Task: estimate the BEEF-vdW result for Lu1 O4 Sb1 in No. 15.
Answer: average electron effective mass 0.34 m₀

Q: What does rev-vdW-DF2 give for As1 La1 Ni1 in No. 109?
A: The formation energy per atom is -1.09 eV atom⁻¹.

Q: What does HSE06 give for La2 Mn1 N1 Zn1 in No. 123?
A: The electronic density of states near the Fermi level (within about 0.4 eV) is 0.465 states/eV per atom, the Voigt–Reuss–Hill shear modulus is 49.88 GPa, the VRH-averaged elastic modulus E is 122.6 GPa, the largest atomic spin magnetic moment is 3.530 Bohr magnetons, the Voigt-Reuss-Hill Poisson ratio ν_VRH is 0.229 and the longitudinal sound velocity vl (polycrystalline) is 4.744 km/s.

Task: estimate the HSE06 result for Cd5 Se3 Te3 Zn1 in No. 156.
Answer: calculated band gap Eg 1.11 eV